First-principles data

compound	symmetry	case	theory	remark	result
(1-102)-oriented α-Al2O3 with a hydroxylated surface (4.1 terminal and 4.1 bridging OH sites/nm²)	-	band of the bend of OH bonded to Al (one mode per cell) at the reacting site before the step O-H* + SiMe3(NMe2) → O-SiMe3* + HNMe2, simulation cell of 1.2 nm²	rev-vdW-DF2	not checked against measurements	infrared intensity (per cell, field normal to the surface) 14 km/mol
2H-phase WS2 (P63/mmc) with 1% F-for-S substitution (dopant concentration 3.7×10²⁰ cm⁻³)	-	bulk vdW solid, neutral dopant array, undoped-host lattice parameters from r2SCAN+rVV10, site point group m, SOC off	LAK on r²SCAN+rVV10 geometries	not checked against measurements; another form is close in energy, and other methods may prefer it	share of the conduction band edge on F 1.5 %; spin splitting of the conduction band edge (minority minus majority) -0.026 eV
amorphous multicomponent oxide with In, Ga and Zn cations in a mole ratio of 4:2:3	-	Zn atom (bonded to 4 O; to 5 O without the defect; 3.50 Å from the defect) at an O vacancy with one H 2.8 Å away (charge -1; as H on metal; the missing O was bonded to 3 In; the metals nearest to the vacant site are In at 1.9 Å, In at 2.0 Å, In at 2.5 Å, In at 3.1 Å and In at 3.2 Å)	r²SCAN	not checked against measurements; a learned potential made the glass; metals trap two of the electrons, and in HSE06 such forms are almost never as stable as charge +1; without the cell's charged background, about 0.2 eV higher per unit of positive charge; with the core hole its sign may differ	initial-state Zn 1s binding-energy shift (relative to its element's mean in the defect-free film) -0.20 eV; initial-state Zn 1s binding-energy shift (relative to the same atom without the defect) 0.12 eV
amorphous In-Ga-Zn oxide (In:Ga:Zn = 1:2:1)	-	Zn atom (bonded to 4 O; 3.80 Å from the defect) at an O vacancy holding one H (charge -1; as H on metal; the missing O was bonded to 1 In, 1 Ga and 1 Zn; nearest metals Ga at 1.6 Å, Zn at 1.7 Å, In at 2.5 Å, Zn at 3.2 Å and Ga at 3.2 Å)	LAK on r²SCAN geometries	such values missed their lab check; a learned potential made the glass; metals trap two of the electrons, and in HSE06 such forms are almost never as stable as charge +1; the sign means little, as η is near 1	quadrupole coupling C_Q of ⁶⁷Zn 31.2 MHz
H_i in a-In-Ga-Mg-O (In:Ga:Mg = 1:1:1)	-	q = -1, hydroxyl site: O coordinated by Mg (2.11 Å), In (2.18 Å), In (2.40 Å), next O 1.6 Å away from H	r²SCAN	a learned potential made the glass; this method's wavenumbers just missed their lab check	harmonic O-H stretch wavenumber 2678 cm-1; O-H bond length 1.020 Å; Bader charge of H 0.63 e
otherwise clean (10-10)-oriented Al0.5Ga0.5N surface	-	reaction CH3* + H* → CH4(g) (recombinative desorption) at two bonded surface atoms (Ga-CH3 and N-H), surface supercell of 1.27 nm²	r²SCAN+rVV10	one random arrangement of the alloy	C-H distance at the transition state (a bond that the reaction forms) 1.37 Å; Ga-C distance at the transition state (a bond that the reaction breaks) 2.19 Å; N-H distance at the transition state (a bond that the reaction breaks) 1.47 Å; lower bound on the transition state's imaginary frequency 1505 cm-1
a single Mo adatom on monolayer 1T-ZrS2	-	-	r²SCAN+rVV10	-	distance to the nearest S atom (at the easiest hop's saddle) 2.30 Å; height above the clean surface's outermost atom (at the easiest hop's saddle) 0.57 Å; Bader charge (at the easiest hop's saddle) 0.80 e; magnitude of its Hirshfeld spin moment (at the easiest hop's saddle) 1.62 μB
(0001) surface of β-Si3N4 bearing 6.0 NH2 and 6.0 NH per square nanometer	-	those unreacted N-H bonds that were held in place (18 per cell) around the step N-H* + Hf(OMe)4 → N-Hf(OMe)3* + MeOH, simulation cell of 1.5 nm²	finite-field PBEsol	not checked against measurements; the product may have lower forms; each bond is taken as a local mode	summed infrared intensity of their stretches (after the step, field normal to the surface) 119 km/mol
hydrogen-passivated Ge(100)-2×1 surface with one hydrogen atom on each dimer atom	-	etch step (*Ge)2(*GeH)GeH + NF2(g) → (*Ge)2(*GeH)Ge• + NHF2(g) (NF2• taking H), in-plane cell area of 1.28 nm²	RPBE//r²SCAN+rVV10	r2SCAN+rVV10 missed its lab check on barriers; semilocal DFT tends to lower or remove radicals' barriers	activation barrier (from the adsorbed state) 0.16 eV; transition-state energy (relative to the separated reactants) 0.30 eV; reverse barrier (from the adsorbed products) 0.42 eV; overall barrier (largest rise from any state to a later one, desorption included) 0.30 eV
CaF2	Fm-3m, No. 225	(100) slab, fluorite-type structure, 16.3 Å slab, relaxed in the 1×1 cell, a cut that shares one atomic plane's atoms between the two sides, with F outermost on both sides, for the Ca atom 1.07 Å below the outermost atom	r²SCAN	may depend on the slab's thickness	outward displacement from the bulk site 0.03 Å; lateral displacement from the bulk site 0.00 Å; Bader charge 1.68 e; shortest Ca-F distance 2.2 Å
uncovered (111) face of iridium	-	C atom (bonded to H and 2 C; one of 2 alike) of intact adsorbed (1,5-cyclooctadiene)(ethylcyclopentadienyl)iridium, surface concentration Γ = 0.63 nm⁻²	r²SCAN ΔSCF on r²SCAN+rVV10 geometries	its lab check passed, but had no case like this; partly dissociated, with a bond stretched by over 18%; a charge-transfer final state, so the main line may lie higher	core-level C 1s binding energy (from the Fermi level, calibrated to one measured line) 283.48 eV
monoclinic HfO2	P21/c	Ba on Hf's site next to a vacancy of O, on the O site with 3 Hf neighbours at a mean 2.08 Å, net spin 0 μB at charge -2 and 1 μB at charge -3	r²SCAN	a lower electronic state was found; one charge would lose its carrier to a band; the host also self-traps holes; such values missed their lab check	emission width at 0 K (hole capture at charge -3) 0.47 eV